HSE06 run on BaSr2Ti3O9 [P-3m1], Hf substituting for Ti (site 1 of 2), 1 in 6 finished: calculated widest gap in the density of states around E_F = 3.414 eV, calculated gap between the highest occupied and lowest unoccupied levels = 3.414 eV
PBEsol+D3(BJ) run on La2H2Cl3I [P3m1], neutral F interstitial (F_i), supercell of 32 atoms (remark: doubtful) finished: calculated widest gap in the density of states around E_F = 3.207 eV
HSE06 run on ordered Mg0.2Cd0.4Hg0.4S [I-4m2] finished: calculated widest gap in the density of states around E_F = 1.722 eV, calculated gap between the highest occupied and lowest unoccupied levels = 1.722 eV
r2SCAN+rVV10 run on Ca2MnSnSe4 [P2/m] finished: calculated widest gap in the density of states around E_F = 1.112 eV, calculated gap between the highest occupied and lowest unoccupied levels = 1.112 eV